Computed values

LiBiSe2 (space group Fd-3m, No. 227)
functional: r2SCAN+rVV10
formation energy: -0.83 eV/atom

Zr5NbN6 (space group C2/m, No. 12)
functional: DFT (r2SCAN)
formation energy: -1.81 eV/atom

Ga4GeSe4 (space group I-4, No. 82)
functional: r2SCANh
formation energy: -0.62 eV/atom

TmGaF6 (space group Fm-3m, No. 225)
functional: DFT (r2SCAN)
formation energy: -3.68 eV/atom

Ta6CoSb (space group Pm-3)
functional: DFT (r2SCAN)
formation energy: -0.01 eV/atom

KYMg2Se4 (space group P-3m1, No. 164)
functional: DFT (r2SCAN)
formation energy: -1.73 eV/atom

SeOClF (space group Pca21, No. 29)
functional: r2SCAN+D4
formation energy: -1.01 eV/atom

LaTh4GaAs4 (space group I4/m)
functional: r2SCAN+rVV10
formation energy: -1.42 eV/atom

Ca4CdSi7 (space group P-6m2)
functional: DFT (r2SCAN)
formation energy: -0.38 eV/atom

TiTa4B10 (space group P6/mmm, No. 191)
functional: DFT (r2SCAN)
formation energy: -0.78 eV/atom

SrCaSn2O6 (space group R3, No. 146)
functional: DFT (r2SCAN)
formation energy: -2.45 eV/atom

Li2MgSi4Se2S2 (space group P-3m1, No. 164)
functional: r2SCAN+rVV10
formation energy: -0.82 eV/atom

Y3CO (space group C2/m, No. 12)
functional: DFT (r2SCAN)
formation energy: -1.52 eV/atom

HgCdO2 (space group C2/m, No. 12)
functional: r2SCAN+rVV10
formation energy: -0.89 eV/atom

Li2ScTiB6 (space group P-6m2, No. 187)
functional: DFT (r2SCAN)
formation energy: -0.68 eV/atom

CsCl-type TaMo
functional: DFT (r2SCAN)
formation energy: -0.20 eV/atom

CoBe6 (space group R-3, No. 148)
functional: DFT (LDA)
formation energy: -0.10 eV/atom

V6NiSi (space group Pm-3, No. 200)
functional: DFT (r2SCAN)
formation energy: -0.31 eV/atom

Nb6V3O11 (space group P-3m1, No. 164)
functional: DFT (r2SCAN)
formation energy: -2.42 eV/atom

B2O3 (space group Cm, No. 8)
functional: hybrid DFT (HSE06)
formation energy: -2.48 eV/atom
lab value: B2O3 (hexagonal, P3121): formation enthalpy -1273.5 kJ/mol (298 K)

BeInAsTe (space group R3m, No. 160)
functional: r2SCAN+rVV10
formation energy: -0.38 eV/atom

Sc3SiC3 (space group P63mc)
functional: DFT (r2SCAN)
formation energy: -0.51 eV/atom

Sc3AsSe3 (space group Pm-3m, No. 221)
functional: DFT (r2SCAN)
formation energy: -1.75 eV/atom

Li2HgGeTe4 (space group I-42m)
functional: HSE06+D3
formation energy: -0.50 eV/atom